Calculated properties

rock-salt HfN (space group Fm-3m), (001) surface plane, 6.7 Å slab
functional: MACE-MPA-0 (machine-learned potential)
surface energy σ: 1.43 J/m²